First-principles data

Crystal & Symmetry & Functional & Calculated band gap [eV] & observed \\
\hline
BeCdSn$_{2}$As$_{4}$ & I$\bar{4}$2m & r2SCAN meta-GGA & 0.30 & - \\
HfTi$_{2}$O$_{6}$ & Pbcn & HSE06 hybrid DFT & 4.87 & - \\
Ag16PdSn7Se16S8 & P1 & HSE06 hybrid DFT & 0.42 & - \\
Zr3TiCu2 & Fd-3m & r2SCAN meta-GGA & 0.00 & - \\
Bi7VSb24S48 & Cm & HSE06 hybrid DFT & 1.42 & - \\
Cs$_{2}$ZrGe$_{3}$O$_{9}$ & P6$_{3}$/m & DD-r²SCANH with spin-orbit coupling & 7.44 & - \\
PbPtS & P2$_{1}$3 & G0W0 with spin-orbit coupling & 0.33 & - \\
magnesium orthogermanate & P4$_{1}$22 & r²SCAN+U & 4.60 & Mg2GeO4 (spinel, Fd-3m): optical gap = 5.1 eV (film, spectroscopic ellipsometry) \\
ScTiO & P4/nmm & r²SCAN+rVV10 & 0.00 & - \\
AgIn$_{3}$P$_{2}$Se$_{2}$ & P$\bar{4}$m2 & DD-RSH-CAM with spin-orbit coupling & 1.09 & - \\
KNbN$_{2}$ & Pbca & HSE06 hybrid DFT & 3.18 & - \\
chromium uranate & Pbcn & HSE06 hybrid DFT & 3.45 & - \\